Simulation summary

interstitial H at the interfaces of Si<sub>3</sub>N<sub>4</sub> on both polar surfaces of GaN (in a-Si<sub>3</sub>N<sub>4</sub>, 1.0 Å from interface 1 with the Ga face (0001) of GaN, relaxed with 1 N bond(s) at charge +1 and 1 Si bond(s) at charge -1) was studied in r²SCAN (remark: one site in one model; a metastable level in HSE06; the defect moves or rebonds away from this site; the same calculation in HSE06 missed its lab check), where its E<sub>t</sub> − E<sub>v</sub> (0/-1), GaN equals 0.75 eV. Within r²SCAN, a near-interface interstitial H atom in the Al<sub>2</sub>SiO<sub>5</sub>-on-GaN(0001) stack (in GaN, 3.9 Å from the Ga-face GaN(0001)/Al<sub>2</sub>SiO<sub>5</sub> interface (no. 1), bonded to 1 N for q = +1 and 3 Ga for q = -1) (remark: one site in one model; one charge is only metastable; the H stays a proton, with its electrons on the stack's own atoms; the same calculation in HSE06 missed its lab check) is found to have an E<sub>t</sub> − E<sub>v</sub> (+1/0), GaN of 2.85 eV.